First-principles data

With r2SCAN, we obtain for Cs$_4$OI$_2$ [I4/mmm, No. 139] a bulk modulus K of 11 GPa. Calculations on Ta$_2$O$_5$ [I4$_1$/amd, No. 141] with r²SCAN+rVV10 yield a bulk modulus K of 237 GPa. Calculations on CoMnHf$_2$ [Fm$\bar{3}$m, No. 225] with r2SCAN yield a bulk modulus K of 163 GPa. Calculations on Ti$_6$NH [P$\bar{3}$1c, No. 163] with r2SCAN yield a bulk modulus K of 145 GPa.